Calculated properties

PdTiGe [#189], +1% uniaxial strain parallel to [1-100]
functional: MS-B86bl
density of states within about 0.2 eV of the Fermi level: 0.467 states/eV per atom

Hf2Sn [I4/mmm]
functional: DFT-PBEsol
remark: doubtful: the average over energy may be far from the value at the Fermi level itself, and can even change the other way
density of states within about 0.2 eV of the Fermi level: 0.507 states/eV per atom